Simulation summary

the BaGe3 (11-22) surface (P63/mmc) was studied in r2SCAN+rVV10, where its specific surface energy equals 0.6 J/m2.